monoclinic ScGa₅As (space group Cm, no. 8) was studied in r²SCAN, where its formation energy from the elements equals -0.4 eV/atom.

Within r²SCAN, cubic Cu₃MoO₆ (space group Pa-3, no. 205) is found to have a formation energy from the elements of -1.3 eV/atom.

Within r²SCAN, triclinic CaMgFeTe₃ (space group P1, no. 1) is found to have a formation energy from the elements of -1.0 eV/atom.

Within r2SCAN+U, MgVO2 (space group P4/mmm) is found to have a formation energy from the elements of -2.6 eV/atom.

CuPd2F6 (space group P-1) was studied in r²SCAN, where its formation energy from the elements equals -1.5 eV/atom.

Nb8C (space group P21/m) was studied in r²SCAN, where its formation energy from the elements equals -0.2 eV/atom.

orthorhombic MgAlPO (space group Pnma, no. 62) was studied in r2SCAN+rVV10, where its formation energy from the elements equals -1.8 eV/atom.

tetragonal Si₃O₄ (space group P4/nmm, no. 129) was studied in r²SCAN, where its formation energy from the elements equals -2.5 eV/atom.

perovskite-type RbNbO3 (space group Amm2) was studied in r²SCAN, where its formation energy from the elements equals -2.7 eV/atom.

Within r²SCAN, tetragonal Sr₂Mn₃ZnGe₄ (space group P-4m2, no. 115) is found to have a formation energy from the elements of -0.5 eV/atom.

Within HSE, monoclinic SnNb₂SbO₇F (space group P2₁, no. 4) is found to have a formation energy from the elements of -2.3 eV/atom.

monoclinic Bi₂S₅ (space group P2₁, no. 4) was studied in r2SCAN+rVV10, where its formation energy from the elements equals -0.3 eV/atom.

Within r2SCAN+rVV10, triclinic C₁₉N (space group P-1, no. 2) is found to have a formation energy from the elements of 0.0 eV/atom.

Within r2SCAN+rVV10, rhombohedral Ta₃Ir₃Bi₂ (space group R3m, no. 160) is found to have a formation energy from the elements of 0.0 eV/atom.

Within r2SCAN+rVV10, trigonal MgCoSb₂ (space group P3, no. 143) is found to have a formation energy from the elements of -0.1 eV/atom.

Within r²SCAN, orthorhombic Ni₂NbSi (space group Cmcm, no. 63) is found to have a formation energy from the elements of -0.5 eV/atom.

Within r2SCAN+rVV10, NaHgBi (space group Pnma) is found to have a formation energy from the elements of -0.2 eV/atom.

Within HSE, tetragonal AgCuFe₂Se₄ (space group I-4, no. 82) is found to have a formation energy from the elements of -0.4 eV/atom.

SrAg5Bi3 (space group Pnma) was studied in r²SCAN, where its formation energy from the elements equals -0.1 eV/atom.

orthorhombic MnPd₄H (space group C222, no. 21) was studied in r²SCAN, where its formation energy from the elements equals -0.3 eV/atom.

Within r²SCAN, cubic TiTaCo₆ (space group Fm-3m, no. 225) is found to have a formation energy from the elements of -0.1 eV/atom.

Within r²SCAN, orthorhombic Cu₇Sn (space group Pmmn, no. 59) (without spin polarization) is found to have a formation energy from the elements of 0.0 eV/atom.

tetragonal Fe₅Al₄ (space group I4/mmm, no. 139) was studied in r²SCAN, where its formation energy from the elements equals -0.2 eV/atom.

Within r²SCAN, orthorhombic PdRu₂O₄ (space group Ima2, no. 46) is found to have a formation energy from the elements of -0.7 eV/atom.